Computed values

| crystal | case | theory | result |
|---|---|---|---|
| gas-phase oxidative addition Ir(hfac)(CO) + H2O → IrH(hfac)(OH)(CO) | hfac: hexafluoroacetylacetonate | ωB97X-D3(BJ) | internuclear distance R(O-H) of the ruptured bond in the reaction product 2.87 angstrom; Mayer bond order between the formerly bonded O and H atoms in the product 0.03; d(Ir–O) of the new bond in the product 1.93 angstrom; BO_Mayer(Ir–O) of the new bond in the product 0.97; d(Ir–H) of the new bond in the product 1.53 angstrom; BO_Mayer(Ir–H) of the new bond in the product 0.96 |
| reactant complex of the gas-phase oxidative addition MoHCp(CO)2 + H2O → MoH2Cp(OH)(CO)2 | singlet | ωB97X-D3(BJ) | d(O–H) for the bond broken by the reaction 0.97 angstrom; MBO of the O–H bond that breaks in the reaction 0.95; Mo-O bond distance (bond that forms during the reaction) 2.31 angstrom; molybdenum-oxygen bond order from Mayer analysis for the bond that the reaction forms 0.32; Mo-H bond distance (bond that forms during the reaction) 2.68 angstrom; molybdenum-hydrogen bond order from Mayer analysis for the bond that the reaction forms 0.02 |